First-principles data

According to r²SCAN, La2Cu6In [P-3m1] has a density of states within about 0.2 eV of the Fermi level of 0.514 states/eV per atom. At the LDA level, Pt (platinum) [Fm-3m] (uniaxial [001] strain of -3.6%, laterally clamped) shows a density of states within about 0.2 eV of the Fermi level of 1.734 states/eV per atom and a mean Fermi velocity of 4.405 10⁵ m/s. At the r²SCAN level, Mn3As [P6322] (remark: not the ground state) shows a density of states within about 0.2 eV of the Fermi level of 0.741 states/eV per atom, a spin polarisation near the Fermi level of -55.90 % and a largest spin moment on one atom of 3.880 μB. At the TM level, Ta3SnSi [Cmmm] (remark: doubtful: the cell isn't fully relaxed) shows a density of states within about 0.2 eV of the Fermi level of 0.563 states/eV per atom. According to r²SCAN, CrFe5Al2 [I4/mmm] (uniaxial [001] strain of +2.4%, laterally clamped) (remark: doubtful: it relaxed to a cell whose proportions differ from the given one's by over 8%) has a density of states within about 0.2 eV of the Fermi level of 0.620 states/eV per atom, a spin polarisation near the Fermi level of -13.15 %, a largest spin moment on one atom of 2.819 μB, an orbital moment of the most magnetic element of 0.054 μB, an energy relative to the unstrained cell of 13.10 meV/atom and a uniaxial stress, positive in tension of 7.999 GPa. At the PBEsol level, Sc3As2Se [P-3m1] shows a density of states within about 0.2 eV of the Fermi level of 0.284 states/eV per atom. According to v2-sregTM, Ta4Ir3 [P6/mmm] has a density of states within about 0.2 eV of the Fermi level of 0.697 states/eV per atom. At the LAK level, L12 Ag3In (+1.2% strain applied along the [111] axis) shows a density of states within about 0.2 eV of the Fermi level of 0.284 states/eV per atom and a mean Fermi velocity of 13.05 10⁵ m/s. According to optPBE-vdW, Co2Pd3Pt4 [C2/m] has a density of states within about 0.2 eV of the Fermi level of 1.105 states/eV per atom, a spin polarisation near the Fermi level of -40.80 % and a largest spin moment on one atom of 1.979 μB. According to LDA, AuRh7 [Fm-3m] (+1.2% strain applied along the [110] axis) has a density of states within about 0.2 eV of the Fermi level of 1.696 states/eV per atom. At the r²SCAN+rVV10 level, Pb2WTiO6 [C2/m] shows a density of states within about 0.2 eV of the Fermi level of 0.370 states/eV per atom. At the OFR2 level, Cu2PbAs2 [I-42d] shows a density of states within about 0.2 eV of the Fermi level of 0.372 states/eV per atom.